{"compound": "monoclinic ZrO₂(100) surface", "system": "15.2 Å slab", "method": "MACE-MPA-0 (machine-learned potential)", "γ_surf [J/m²]": 1.29, "expt.": "ZrO2 (monoclinic, P21/c): mean surface energy 1.9 J/m² (surface enthalpy, derived from calorimetric data)"}
{"compound": "AgO4I", "space_group": "I-42m", "system": "(100) surface, 13.0 Å film", "method": "r2SCAN", "remark": "doubtful: it includes the strain energy of another functional's geometry", "γ_surf [J/m²]": 0.20}
{"compound": "LaPd₂Ge₂(100) surface", "space_group": "#139", "system": "8.7 Å slab", "method": "PET-OMat-S (machine-learned potential)", "γ_surf [J/m²]": 1.00}
{"compound": "D1a WNi₄(110) surface", "system": "12.0 Å slab", "method": "revPBE", "remark": "doubtful: it includes the strain energy of another functional's geometry", "γ_surf [J/m²]": 2.40}
{"compound": "Pt₃Hg(111) surface", "space_group": "#221", "system": "6.9 Å slab", "method": "PBEsol", "γ_surf [J/m²]": 1.29}
{"compound": "GeS(11-20) surface", "space_group": "#160", "system": "7.5 Å slab", "method": "RPBE", "remark": "doubtful: it includes the strain energy of another functional's geometry", "γ_surf [J/m²]": -0.07}
{"compound": "Pb₂SeTe(11-20) surface", "space_group": "#166", "system": "9.0 Å slab", "method": "MACE-MPA-0 (machine-learned potential)", "γ_surf [J/m²]": 0.21}
{"compound": "AlB2-type ZrB₂(11-20) surface", "system": "7.8 Å slab", "method": "PBE", "remark": "doubtful: it includes the strain energy of another functional's geometry", "γ_surf [J/m²]": 3.41}
{"compound": "FeCoSi₄(001) surface", "space_group": "#12", "system": "19.3 Å slab", "method": "PBEsol", "remark": "doubtful: the reference from which the result counts may be unsound", "γ_surf [J/m²]": 2.23}
{"compound": "SnPbGe₂(11-20) surface", "space_group": "#156", "system": "8.9 Å slab", "method": "PBE", "γ_surf [J/m²]": 0.48}
{"compound": "Zn₅S₃Se₂(100) surface", "space_group": "#5", "system": "4.3 Å slab", "method": "PBEsol", "γ_surf [J/m²]": 0.71}
{"compound": "L11 NiCu(11-20) surface", "system": "6.3 Å slab", "method": "PET-OMat-S (machine-learned potential)", "γ_surf [J/m²]": 2.13}